First-principles data

compound; space group; method; G [GPa]; Young's modulus [GPa]; negative ratio of transverse to axial strain; density [g/cm³]; bulk modulus B [GPa]; universal anisotropy; experimental value
hexagonal delafossite AgFeO2; -; r2SCAN+U; 40.8; 112; 0.37; 6.51; 143; 7.2; AgFeO2 (delafossite, R-3m): density = 6.39 g/cm³ (single crystal, Berman balance in toluene)
Sr2Pt7ZnP3; I-4m2; r²SCAN; 52.9; 142; 0.35; 12.5; 152; 0.30; -
ZnS; P63mc; r²SCAN; 35.8; 93.1; 0.30; 4.13; 78.5; 0.16; "ZnS (phase not stated): Young's modulus = 75 GPa (single crystal), Poisson's ratio = 0.29 (CVD), density = 4.05 g/cm³; ZnS (sphalerite, F-43m): bulk modulus = 75.2 GPa; ZnS (β, F-43m): shear modulus = 31.2 GPa"
TaCu4Au5; P4/mmm; r²SCAN; 39.8; 111; 0.39; 15.6; 166; 3.6; -
Ba2V2O7; P-1; r²SCAN; 25.1; 66.4; 0.32; 4.57; 61.3; 0.98; -
Se3S2; Cc; r2SCAN+rVV10; 3.0; 7.8; 0.32; 3.08; 5.2; 4.3; -
Ti2W2Rh; I4/mmm; r²SCAN; 105; 274; 0.30; 12.2; 226; 0.05; -
Ca2Mg3Pd2; C2/m; r²SCAN; 22.8; 59.4; 0.30; 3.81; 49.1; 0.56; -
KNO3-III; -; r²SCAN; 8.8; 22.7; 0.29; 2.22; 14.5; 3.7; "KNO3 (Pnma): shear modulus = 7.17 GPa, Young's modulus = 18.9 GPa, Poisson's ratio = 0.32; KNO3 (α, Pnma): density = 2.11 g/cm³ (289 K)"
TaNi2Ir; Cmcm; r²SCAN; 111; 294; 0.32; 15.7; 273; 0.30; -
BaSe3; P2_12_12; r2SCAN+rVV10; 19.0; 47.5; 0.25; 5.16; 31.2; 0.20; BaSe3 (BaS3 type, P-421m): density = 5.52 g/cm³ (X-ray powder diffraction)
ordered V3In0.5Ga0.5; Pm-3; r²SCAN; 61.1; 157; 0.28; 6.79; 121; 0.07; -